- single In atom adsorbed on clean orthorhombic NiSi(010) (Pnma axes, b shortest): transition-state theory on r2SCAN+rVV10 (remark: this method missed its lab check on barriers; probably depends on the cell's size; the thin slab distorts; the surface is metastable, as it has a lower form) Γ_hop per path in the second easiest direction at 25 °C 0.30 s⁻¹, Γ_hop per path in the second easiest direction at 100 °C 140 s⁻¹, Γ_hop per path in the second easiest direction at 250 °C 150000 s⁻¹, Γ_hop per path in the second easiest direction at 400 °C 7.1e+06 s⁻¹
- the reaction CCHCHCHO* → CCHCHCO* + H* on Pt(111): optB88-vdW//rev-vdW-DF2 (remark: the same calculation in rev-vdW-DF2 missed its lab check) barrier height from the adsorbed reactant to the transition state 0.51 eV
- amorphous InGaZnO_x (In/Ga/Zn molar ratio 3/1/1), O atom (neighbours Ga at 1.90 Å (which has 4 O), In at 2.15 Å (5 O), In at 2.32 Å (6 O), In at 2.32 Å (6 O); 2.04 Å from the defect) at an O vacancy (charge +2; the missing O was bonded to 2 In and 1 Ga; nearest metals Ga at 1.8 Å, In at 2.0 Å, In at 2.5 Å, In at 3.4 Å and Zn at 3.5 Å): HSE06 ΔSCF on r2SCAN geometries (remark: not checked against measurements; a learned potential made the glass; includes a lasting rearrangement of the glass; without the cell's charged background, about 0.2 eV higher per unit of positive charge) O 1s core-level shift (CLS) from the mean O binding energy in the pristine film 0.72 eV
- freestanding (110)-oriented film of rocksalt GaN (Fm-3m, 10 cation layers thick), (2×2) surface cell of 50 Å², 3 H2O adsorbed per side: r2SCAN+rVV10 (remark: not checked against measurements; the film's outer layers changed phase) surface excess energy per unit area relative to the parent crystal and gaseous H2O at 0 K, averaged over both sides -1.237 J/m2, energy relative to bulk wurtzite (P63mc) and isolated H2O at 0 K 673.5 meV per cation
- amorphous ternary oxide containing indium and zinc in a mole ratio of 1 to 5, O atom (neighbours Zn at 1.91 Å (which has 4 O), Zn at 2.00 Å (4 O), Zn at 2.01 Å (4 O), Zn at 2.05 Å (4 O)), undefected host, quenched structure no. 2, broadening width 1 eV, energies corrected to reproduce the experimental peak in ZnO: r2SCAN with a full core hole (remark: not checked against measurements; a learned potential made the glass) O K-edge XAS peak cross-section (1st of 3 peaks) 1.08 Mb, O K-edge XANES peak height (absolute cross section, 2nd of 3 peaks) 0.92 Mb, σ_abs at the 3rd of 3 O K-edge peaks 0.52 Mb
- Mn_Al at the Σ3 (112)[1-10] STGB in L1₂ Al3Sc, areal solute density 0.61 atoms/nm²: PBEsol + Landauer transport (remark: the same calculation in r2SCAN missed its lab check on pure metals' clean boundaries; what a magnetic solute adds depends strongly on the functional; may not be converged) added area-specific resistance vs. the undoped boundary 0.080 fΩ m², resistance-area product 1.82 fΩ m², average probability of electron reflection 50.6 %, areal Landauer conductance 0.2787 ×10¹⁵ S/m²
- adsorbate-free Ir(111), band of the antisymmetric C-H stretch of CH3 bonded to N (the highest in wavenumber of 3 such; 2 modes per cell) at the reacting site after the step Ti(NMe2)4 → Ti(NMe2)3* + NMe2*, simulation cell of 1.0 nm²: r2SCAN+rVV10 (remark: the product may have lower forms) mean internuclear distance r of the bonds taking part in the stretch 1.088 angstrom, interatomic force constant along the bond axis, from the Cartesian Hessian 30.6 eV/Å²
- bixbyite In2O3 (Ia-3), complex formed by a magnesium atom occupying an indium lattice site and a nitrogen atom occupying an oxygen lattice site, charge +2, spin 1, on the In site with 6 O at a mean 2.19 Å, about C1 symmetry, nucleus: In with 5 O at 2.07 to 2.19 Å, 3.07 Å from the atom with the most spin: PBEsol on HSE06 geometries NQCC of ¹¹⁵In -114 MHz, integrated spin magnetization in the atom's Voronoi volume 0.002 electrons
- α-Al2O3 (R-3c), C on O's site next to Ge on Al's site, charge 0, spin 1/2, about C1 symmetry, nucleus: Al with 5 O at 1.88 to 2.03 Å and 1 C at 1.91 Å, 1.91 Å from the atom with the most spin: hybrid DFT (HSE06) (remark: the isotropic part lacks core polarization) isotropic hyperfine parameter a for ²⁷Al -23.8 MHz, ²⁷Al anisotropic hyperfine constant b (A∥ = a + 2b) 2.22 MHz
- HfC (Fm-3m), (111) facet, 16.1 Å thick slab, stepped cut, 6.56 × 6.56 Å surface cell, γ = 60°, C atom 0.40 Å below the topmost atom on one of the two faces: DFT (r2SCAN) (remark: r2SCAN probably overstates the clean faces' magnetism; may depend on the slab's thickness) Bader charge -0.66 e, minimum C-C distance 1.332 angstrom, magnetic moment on the atom 0.01 μ_B
- heavily doped InGaZnO4 (R3m) in which 1.4×10²¹ rhenium atoms per cm³ replace 11.1% of the gallium atoms, Ga and Zn on separate crystal planes, periodically arranged neutral dopants, cell fixed to the undoped r2SCAN one, site point group m, spin-orbit interaction omitted: TASK on r2SCAN geometries (remark: not checked against measurements; another form is close in energy, and other methods may prefer it) calculated majority-channel Re d gap-level centroid, E − E_VBM 1.34 eV, calculated majority-spin in-gap Re d level, bottom relative to E_VBM 1.09 eV, calculated top of the majority-spin Re d impurity band in the band gap, measured from the valence band maximum 1.57 eV, electron filling of the spin-majority Re d-derived gap level 100 %, share on Re of the majority-spin Re d level in the gap 64 %
- gaseous AlH2(nPr), name: dihydrido(propyl)aluminium: binary-encounter-Bethe (BEB) theory on G0W0 levels//ωB97X-D3(BJ) (remark: not checked against measurements) ⟨σ_ion v⟩ for Maxwellian electrons at kT_e = 2 eV 3e-16 m³/s, ⟨σ_ion v⟩ for Maxwellian electrons at kT_e = 3 eV 2.7e-15 m³/s, ⟨σ_ion v⟩ for Maxwellian electrons at kT_e = 5 eV 1.9e-14 m³/s, ⟨σ_ion v⟩ for Maxwellian electrons at kT_e = 10 eV 9.6e-14 m³/s